Simulation summary

Within mBJ, N substituting for O (site 2 of 3) in MgSO4 (Pnma) (6.25% N) is found to have a net spin moment of the cell of 1 μB and a largest spin moment on one atom of 0.611 μB. A neutral silicon monovacancy (site 2 of 2) in alpha-silicon nitride (28 atoms/cell) was studied in GGA-PBEsol (remark: doubtful: the moment doesn't fit the electron count, so bands are partly filled on this k-mesh), where its net spin moment of the cell equals 1.482 μB and its largest spin moment on one atom equals 0.159 μB. Within r2SCANh, niobium replacing titanium (site 1 of 2) in HfZrTi2Se8 (Pmm2) (1 in every 4 substituted) (remark: doubtful) is found to have a net spin moment of the cell of 0.500 μB and a largest spin moment on one atom of 0.288 μB. C substituting for N in a sheet of ZrNBr (1 in 8) was studied in GGA-PBE (remark: doubtful), where its net spin moment of the cell equals 0.110 μB and its largest spin moment on one atom equals 0.016 μB. Within PBE+D3(BJ), scandium replacing molybdenum in 2H-molybdenum disulfide (1 in every 8 substituted) (remark: doubtful: the moment doesn't fit the electron count, so bands are partly filled on this k-mesh) is found to have a net spin moment of the cell of 1.155 μB and a largest spin moment on one atom of 0.219 μB. A neutral Mo interstitial in W3MoS4Te4 (P3m1) (36-atom cell) was studied in rev-vdW-DF2, where its net spin moment of the cell equals 0.001 μB and its largest spin moment on one atom equals 0.000 μB. Within r²SCAN, bismuth replacing silicon in titanium orthosilicate (F-43m) (1 in every 4 substituted) is found to have a net spin moment of the cell of 1 μB and a largest spin moment on one atom of 0.177 μB. Within GGA-PBEsol, a neutral As vacancy in B2SbAs (P-4m2) (32-atom cell) (remark: doubtful) is found to have a net spin moment of the cell of 0.931 μB. A neutral potassium monovacancy in K2TaNbO6 (P4/mmm) (30 atoms/cell) was studied in GGA-PBEsol (remark: doubtful), where its net spin moment of the cell equals 0.365 μB and its largest spin moment on one atom equals 0.025 μB. Al substituting for Ge in Ge3Si3N8 (P-6) (1 in 6) was studied in GGA-PBEsol (remark: doubtful: the moment doesn't fit the electron count, so bands are partly filled on this k-mesh), where its net spin moment of the cell equals 0.779 μB and its largest spin moment on one atom equals 0.175 μB. A neutral aluminum monovacancy in Cu2GaAlO4 (C2/m) (32-atom supercell at +2.4% (10-10) epitaxial strain) was studied in r²SCAN, where its net spin moment of the cell equals 3 μB and its largest spin moment on one atom equals 0.286 μB. Within BLYP, a neutral Zr vacancy in HfZrO4 (I41/a) (24-atom cell) is found to have a net spin moment of the cell of 4 μB and a largest spin moment on one atom of 0.657 μB.